Computed values

PBEsol on r²SCAN geometries predicts that substitutional Fe solute on the Al site at a coherent (111) twin boundary in Al (Fm-3m, #225) (remark: not checked against measurements; the reference site may not be converged; this method finds another magnetic state) has a segregation energy at the site closest to the fault plane (negative = bound) of 0.036 eV and a segregation energy at the lowest-energy site near the fault (negative = bound) of -0.011 eV.

ωB97M-V//r²SCAN+rVV10 gives iPrOH adsorbed on bare α-quartz SiO2(0001), closed by siloxane bridges (molecular adsorption, coverage 0.70 nm⁻²) (remark: not checked against measurements) an Ead (negative values indicate attraction to the surface) of -0.35 eV.

r²SCAN gives an O atom (bonded to 1 In and 3 Zn at 2.00 to 2.14 Å) in InGaZnO₄ (amorphous, low density, 5.53 g/cm³) (quenched structure 1, no defects) (remark: such values missed their lab check; a learned potential made the glass) a ¹⁷O C_Q of 3.13 MHz and an electric field gradient asymmetry parameter of 0.53.

ωB97M-V//ωB97X-D3(BJ) predicts that the gas-phase ion-pair formation e⁻ + CF3CHFCHF2 → CHF2CHF⁻ (as loosely held pieces) + CF3⁺ + e⁻ (parent molecule: 1,1,1,2,3,3-hexafluoropropane) (remark: not checked against measurements) has a thermochemical threshold at 0 K of 11.12 eV.

RPBE-D3//r²SCAN+rVV10 gives NH₂ on Ge(100)-(2×1) with each dimer atom capped by a single Cl (molecular adsorption, coverage 0.78 nm⁻²) (remark: not checked against measurements; at best metastable, as a reacted form is lower in r2SCAN+rVV10; a bond of the surface opens) an Ead (negative values indicate attraction to the surface) of -1.47 eV.

rev-vdW-DF2 predicts that the reaction RhCl(PF3)2* + Al* → Rh(PF3)2* + AlCl* on Al/Rh-terminated RhAl(110) has a d(Rh–Cl) at the transition state for the bond being cleaved of 2.57 Å, a transition-state Cl–Al distance for the bond being formed of 3.17 Å, a ν‡ (magnitude of the imaginary frequency, fixed slab) of 68 1/cm, a total net Bader charge of the adsorbed species in the TS geometry of -0.35 e and a ZPE correction to Ea,fwd of -0.02 eV.

B3LYP-D4/C-PCM predicts that Si–C bond cleavage in Si(NH₂)₃-CH₂SiH₃ (a cluster model of SiCN) by OH⁻ in aqueous solution (3 additional explicit H₂O, etchant at 1 mol L⁻¹, associative reaction path) (remark: this method missed its lab check) has a free energy difference at 25 °C between the two points that fix the ωB97M-V barrier (upper minus lower) of 125.7 kJ mol⁻¹.

PBEsol ΔSCF on r²SCAN+rVV10 geometries gives an O atom (in C4H8O; bonded to C, and to Si of the surface) of reacted butanal (inserted into a surface Si-Si bond) on Cl-terminated Si(100)-(2×1) (one Cl per dimer atom) (adsorbed at an areal density of 0.85/nm²) (remark: not checked against measurements; other products may be lower) a core-level O 1s binding-energy shift (relative to O bonded to C in gaseous butanal) of -1.10 eV.

HSE06 (partly with r²SCAN force constants) + T-matrix and Boltzmann transport predicts that silicon-site hafnium in beta-Si₃N₄ (charge state 0, 1×10²⁰ defects per cm³) (remark: the same calculation in r2SCAN missed its lab check; this method makes the pure crystal's conductivity far too high) has a mean defect-induced phonon scattering rate at 2 THz of 17 ns⁻¹, a mean defect-induced phonon scattering rate at 3 THz of 510 ns⁻¹, a mean defect-induced phonon scattering rate at 4 THz of 410 ns⁻¹, a mean defect-induced phonon scattering rate at 6 THz of 120 ns⁻¹, a mean defect-induced phonon scattering rate at 8 THz of 150 ns⁻¹ and a mean defect-induced phonon scattering rate at 12 THz of 130 ns⁻¹.

harmonic transition-state theory on rev-vdW-DF2 predicts that the reaction CH3NC(CH3)NCH2* → CH3NC(CH3)NCH* + H* on Co(0001) (remark: this method missed its lab check on barriers) has a log10 of the forward rate coefficient in s⁻¹ at 200 °C of 11.1, a log10 of the forward rate coefficient in s⁻¹ at 300 °C of 11.5, a log10 of the forward rate coefficient in s⁻¹ at 400 °C of 11.8, a log10 of the reverse rate constant in s⁻¹ at 300 °C, per site at unit coverages of 8.5 and a base-10 logarithm of the reactive sticking coefficient at 300 °C of 0.0.

r²SCAN gives a pair made of silicon-site phosphorus and a native carbon interstitial in 4H-SiC (4H polytype, charge -1, C1 but nearly Cs symmetry, atom: the defect's P, with 4 C as neighbours) an ωE (stiffest axis, all other atoms clamped) of 664 1/cm, an Einstein wavenumber along the intermediate principal axis (all other atoms fixed) of 501 1/cm and a ν̃_E (softest axis, all other atoms fixed) of 491 1/cm.

harmonic transition-state theory on r²SCAN+rVV10//rev-vdW-DF2 predicts that cleavage of Rh(CH₂CHCH₂)(CH₂CHCH)* into Rh(CH₂CHCH₂)* and CH₂CHCH* on MnP-type RhSi(011) terminated by Si (axis convention b < a < c) (remark: the same calculation in rev-vdW-DF2 missed its lab check on barriers; the saddle has no imaginary mode on a rigid slab; the barrier may be too low, as DFT didn't follow the whole path) has a log10 of the forward rate coefficient in s⁻¹ at 200 °C of 7.5, a log10 of the forward rate coefficient in s⁻¹ at 300 °C of 8.6, a log10 of the forward rate coefficient in s⁻¹ at 400 °C of 9.3 and a log10 of the reverse rate constant in s⁻¹ at 300 °C, per site at unit coverages of 5.1.

r²SCAN+rVV10 predicts that one Mn atom on a free-standing octahedral (1T) TiS₂ monolayer missing one S atom from the upper face and a nearest S atom from the lower face (transition state for permeation through the layer) has a distance of the atom from the monolayer mid-plane of 1.15 Å, a net Bader charge of Mn of 0.93 e, a local magnetic moment on the Mn atom from Hirshfeld partitioning of 3.81 μ_B, a total spin magnetic moment of 1 μ_B, a shortest manganese–sulfur distance of 2.19 Å and a shortest manganese–titanium distance of 2.76 Å.

ωB97M-V//ωB97X-D3(BJ) predicts that gaseous SbCl2(SH) (name: dichloro(sulfanyl)antimony) has a Sb 5p contribution to the orbital occupied by the extra electron at the optimized anion geometry of 74 %, a S 3p contribution to the orbital occupied by the extra electron at the optimized anion geometry of 13 %, a Cl 3p contribution to the orbital occupied by the extra electron at the optimized anion geometry of 11 % and an RMS orbital radius of the additional electron in the relaxed negative ion of 2.0 Å.

ωB97X-D3(BJ) gives the transition state of the gas-phase addition MoO2I2 + BH3 → MoH(O)(BH2O)I2 (singlet path, step 2 of 2) an absolute value of the imaginary frequency of 173 1/cm and a Σq_Hirshfeld (atoms of reactant 1) of -0.06 e.

HISS predicts that N_O in amorphous In-Ga-Zn-O (In:Ga:Zn = 2:3:1) (oxygen position formerly bound to one gallium (1.87 Å) and two indium atoms (2.12, 2.14 Å)) (remark: a learned potential made the glass; not checked against measurements, and a related check on crystals missed; a single hole may be bound too weakly; one site in one model) has a defect correlation energy U_eff of 0.30 eV.

B3LYP-D4/C-PCM with 12 explicit outer waters gives [TaBr(OH)₄(H₂O)]⁰(aq) (octahedral structure, 2S + 1 = 1) a ⟨d(Ta–Br)⟩ of 2.933 Å, an average Ta–O distance to the hydroxo ligands of 1.917 Å, a d_avg(Ta–OH₂) of 2.216 Å, a count of donated hydrogen bonds to outer-sphere water of 6 and a no. of H-bonds accepted from outer H₂O of 4.

rev-vdW-DF2 predicts that Ti(NH3)CpCl3 adsorbed on N/Ti-terminated TiN(100) (remark: this method missed its lab check) has a formation energy E_f with respect to solid titanium and gaseous CH₄, HCl, NH₃ and H₂ of -1.68 eV.

PBEsol + dilute-defect thermodynamics with r²SCAN vibrations gives a niobium-site vacancy in NbSi₂ (P6₂22, #180) (remark: the same calculation in r2SCAN missed its lab check on diffusion in compounds) a log10 of the equilibrium defect concentration per lattice site at 400 °C in the stoichiometric crystal of -18.2, a log10 of the equilibrium defect concentration per lattice site at 400 °C with 0.2 at.% excess Nb of -32.0 and a log10 of the equilibrium defect concentration per lattice site at 400 °C with 0.2 at.% excess Si of -5.0.

r²SCAN on r²SCAN+rVV10 geometries predicts that a surface O atom (bonded to H and 2 Zr; 0.3 Å below the surface's top heavy atom; one of 3 alike) of hydroxylated monoclinic ZrO2(-111), with 4.5 bridging OH per nm² has an atoms-in-molecules (AIM) charge on O in the ground state of -1.36 e and a QTAIM charge of O in the presence of the core hole, including the hole's charge of -0.82 e.

r²SCAN gives an O atom (bonded to 3 In and 1 Zn; 3.80 Å from the defect) at an O vacancy (charge +2; the missing O was bonded to 1 In, 1 Ga and 1 Zn; nearest metals Zn at 2.1 Å, Ga at 2.7 Å, In at 2.9 Å, Zn at 3.4 Å and Ga at 3.5 Å) in amorphous In-Ga-Zn-O (In:Ga:Zn = 1:2:1) (remark: such values missed their lab check; a learned potential made the glass; includes a lasting rearrangement of the glass) a ¹⁷O C_Q of -2.88 MHz and an electric field gradient asymmetry parameter of 0.13.

ωB97M-V//ωB97X-D3(BJ) predicts that the silyl-transfer reaction SiH₃N(CH₃)₂ + SiHCl₃ → SiH₃SiCl₃ + HN(CH₃)₂ in the gas phase (remark: not checked against measurements) has a ΔHr(T = 298 K) of 50.0 kJ mol⁻¹, a Gibbs free energy of reaction at 100 °C and 1 bar of 49.3 kJ mol⁻¹, a Gibbs free energy of reaction at 200 °C and 1 bar of 49.3 kJ mol⁻¹, a Gibbs free energy of reaction at 300 °C and 1 bar of 49.3 kJ mol⁻¹ and a Gibbs free energy of reaction at 400 °C and 1 bar of 49.4 kJ mol⁻¹.

G₀W₀@r²SCAN + r²SCAN relaxation energies predicts that yttrium-site antimony in YAl₃N₄ (Cm, #8) (ordered phase of the alloy) (remark: the host's gap may be too narrow; not converged with the cell's size; not checked against measurements) has a charge-state transition level (2+/+) referenced to the VBM of 2.65 eV and a charge-state transition level (+/0) referenced to the VBM of 2.77 eV.

r²SCAN+rVV10 gives the reaction SiMe3(NMe2) → SiMe3* + NMe2* (dissociative adsorption) on bare hexagonal La2O3(0001) (1.20 nm² supercell) a ZPE correction to the adsorption energy of the unreacted adsorbed state of -0.01 eV and a ZPE correction to the reaction energy, separated reactants → product of 0.00 eV.